cubic LaAlO<sub>3</sub>(110)/SnO<sub>2</sub>(110) interface, coincidence cell 2 by r2SCAN+rVV10 with HSE06 band edges -> valence offset (film less substrate) 0.137 eV, conduction offset (film less substrate) 2.15 eV
In<sub>2</sub>O<sub>3</sub>(100)/GeAsSe(001) interface by r2SCAN+rVV10 with HSE06 band edges -> valence offset (film less substrate) -1.71 eV, conduction offset (film less substrate) -1.38 eV
LaGaO<sub>3</sub>(001)/CaBr<sub>2</sub>(010) interface, coincidence cell 2 by r2SCAN+rVV10 with HSE06 band edges -> valence offset (film less substrate) -0.617 eV, conduction offset (film less substrate) -0.998 eV
CsF(100)/SrS(100) interface by r2SCAN+rVV10 with HSE06 band edges -> valence offset (film less substrate) -3.91 eV, conduction offset (film less substrate) 0.0180 eV
F-43m SiC(110) on Fm-3m ScN(100) by r2SCAN+rVV10 with HSE06 band edges -> valence offset (film less substrate) -0.817 eV, conduction offset (film less substrate) 0.483 eV
MoO<sub>3</sub>(100)/GaP(100) interface, coincidence cell 2 by r2SCAN+rVV10 with HSE06 band edges -> valence offset (film less substrate) -1.63 eV, conduction offset (film less substrate) -0.639 eV
Li<sub>2</sub>O(111)/cubic CdSe(111)A interface by r2SCAN+rVV10 with HSE06 band edges -> valence offset (film less substrate) -1.12 eV, conduction offset (film less substrate) 4.16 eV
SrO(100)/ZnTiO<sub>3</sub>(10-14) interface, coincidence cell 2 by r2SCAN+rVV10 with HSE06 band edges -> valence offset (film less substrate) 2.14 eV, conduction offset (film less substrate) 2.15 eV
Li<sub>2</sub>S(111)/Ca<sub>4</sub>Sb<sub>2</sub>O(001) interface by r2SCAN+rVV10 with HSE06 band edges -> valence offset (film less substrate) -1.74 eV, conduction offset (film less substrate) 1.22 eV
Ge<sub>2</sub>Sb<sub>2</sub>Te<sub>5</sub>(0001)/tetragonal HfO<sub>2</sub>(101) interface by r2SCAN+rVV10 with HSE06 band edges -> valence offset (film less substrate) 3.64 eV, conduction offset (film less substrate) -2.33 eV
PrOI(001)/MgF<sub>2</sub>(100) interface by r2SCAN+rVV10 with HSE06 band edges (remark: 4f levels left out) -> valence offset (film less substrate) 4.89 eV, conduction offset (film less substrate) -0.417 eV
Cu<sub>2</sub>GeSe<sub>3</sub>(010)/TiNb<sub>3</sub>O<sub>6</sub>(10-11) interface by r2SCAN+rVV10 with HSE06 band edges -> valence offset (film less substrate) 0.510 eV, conduction offset (film less substrate) -0.355 eV